Simulation summary

Within r²SCAN+rVV10, CsYIn2Cl6 in R3 is found to have a mn* parallel to the (001) plane of 1.2 m_0 and a me* along c of 0.72 m_0. Within r2SCAN meta-GGA, K2RhCl2F4 in I4/mmm is found to have a mn* parallel to the (001) plane of 14 m_0. Within r²SCAN+rVV10, PtI2Cl2 in Cmmm is found to have a me* along c of 0.34 m_0, an electron effective mass along a of 0.54 m_0 and a me*[010] of 0.55 m_0. K2NaTlCl6 in P2_1/c was studied in r²SCAN+rVV10, where its me*[010] equals 0.95 m_0, its effective electron mass at 14° to the ab-plane normal equals 1.0 m_0 and its me* (14° from [100]) equals 1.3 m_0.